First-principles data

Crystal, Symmetry, Case, Theory, Result
K2CuPbN6O12, "Fmmm, No. 69", -, HSE06 hybrid DFT, density of states within about 0.4 eV of the Fermi level 0.000 states/eV per atom; largest spin moment on one atom 0.679 μB
AuCuSn2, "P-3m1, No. 164", "V_{Sn}^0 (next to 6 Au), 36-atom cell", HSE06 hybrid DFT, density of states within about 0.4 eV of the Fermi level 0.315 states/eV per atom
Au2In, "I4/mmm, No. 139", "Pd_{Au}, 1 in 18", GGA-PBEsol, density of states within about 0.4 eV of the Fermi level 0.329 states/eV per atom
MgLaPt2Al2, P-3m1, -, r2SCAN meta-GGA, density of states within about 0.4 eV of the Fermi level 0.521 states/eV per atom
RuRhNiAl3, "P4mm, No. 99", "Ge_{Al} (next to 6 Al, 4 Ni and 4 Ru), 1 in 12", HSE06 hybrid DFT, density of states within about 0.4 eV of the Fermi level 0.184 states/eV per atom
HfZr3STe7, P3m1, "neutral Zr-on-Te antisite (site 4 of 7), 48-atom cell", HISS, density of states within about 0.4 eV of the Fermi level 0.232 states/eV per atom
Ti2Ru3Ir3Al4, "Imm2, No. 44", "Co_{Ir} (next to 6 Al, 4 Ir, 2 Ru and 2 Ti), 1 in 6", GGA-PBEsol, density of states within about 0.4 eV of the Fermi level 0.323 states/eV per atom
Hf2ZrNi2Si3, "C2/m, No. 12", -, vdW-DF2, density of states within about 0.4 eV of the Fermi level 0.536 states/eV per atom
Hf2Ir2Co2InGa, "P-4m2, No. 115", -, GGA-PBEsol, density of states within about 0.4 eV of the Fermi level 0.472 states/eV per atom; spin polarisation near the Fermi level 23.07 %; largest spin moment on one atom 0.945 μB
TiMo2S6, Cm, "V substituting for Mo (site 2 of 2), 1 in 6", DFT-LDA, density of states within about 0.4 eV of the Fermi level 0.462 states/eV per atom; net spin moment of the cell 0.002 μB; largest spin moment on one atom 0.002 μB
Zn4Ga5Al2, "C2/m, No. 12", -, N12, density of states within about 0.4 eV of the Fermi level 0.346 states/eV per atom
MoCrC2, "P63/mmc, No. 194", "Co_{Cr}, 25% Co", DFT-LDA, density of states within about 0.4 eV of the Fermi level 0.594 states/eV per atom